According to DFT (LDA), La2Th [#164] has a spin-fluctuation repulsion μs of 0.30.
According to DFT (LDA), ScTc2 [#227] has a spin-fluctuation repulsion μs of 0.17.